First-principles data

crystal  space group  case  theory  remark  result
InSc3O6  Cm  -  GGA-PBEsol  -  hole effective mass (harmonic mean over directions) 3.284 mₑ
CN₃Zr₄  #221  -1.5% (001) biaxial strain  GGA-PBEsol  doubtful  total energy per atom referenced to zero strain 11.69 meV/atom
N₃Sc₂Y  #164  -  r²SCAN  -  conduction-band effective mass 0.22 mₑ
PtS₄Ti  #10  -  PBE+D3(BJ)  doubtful: the gap is so narrow that the bands may be inverted  hole effective mass (harmonic mean over directions) 0.443 mₑ
TaRu3C4  Cmmm  -  PET-OMAD-S (machine-learned potential)  -  wavenumber of the lowest-lying optical phonon at the Brillouin zone centre (negative if imaginary) -208.6 cm-1
SnPtSe4  P-3m1  -  rev-vdW-DF2  -  electronic DOS in a window of about ±0.2 eV centered on the Fermi energy 0.187 states/eV per atom
Cd₅S₅SeZn  #156  P = 1.5 GPa  r²SCAN  -  computed direct band gap 1.193 eV
LaNi4Au  P-6m2  -  optB88-vdW  -  net spin moment 0.2 Bohr magnetons per atom
Ba₂LuMn₄O₈  #65  -  PBE+U  -  a 4.080 Å; unit-cell edge length b 27.64 Å; unit-cell parameter c 3.926 Å
Co6Pd  C2/m  -2.4% biaxial strain in the (001) plane  GGA-PBEsol  -  a 7.721 Å; unit-cell edge length b 3.449 Å; unit-cell parameter c 5.750 Å; theoretical density 10.10 g/cc; average distance from each atom to its closest neighbor 2.420 Å; shortest Pd–neighbor distance in the first coordination shell 2.482 Å
MoN₂Zr  #187  +0.5% (0001) biaxial strain  GGA-PBEsol  -  a 3.641 Å; unit-cell parameter c 4.409 Å; theoretical density 7.057 g/cc; average distance from each atom to its closest neighbor 2.102 Å; shortest N–neighbor distance in the first coordination shell 2.102 Å; maximum distance from N to its first-shell neighbors 2.205 Å
O₄SiSn  #65  +0.8% uniaxial strain parallel to [100]  rigid-ion Morse (force field)  -  cell volume per atom 10 Å³ per atom